Within r2SCAN+rVV10, ordered K0.5Na0.5MgSb (space group P4mm, #99) is found to have an energy separation between the two highest valence bands of 0.00 eV.